DFT-HSE06 run on O_ads on free-standing monolayer puckered SnS (remark: such sites, shapes and spins missed their lab check) finished: height of the O atom above the outermost atomic plane (q = -2) = 1.12 Å, Bader charge on O (q = -2) = -1.30 e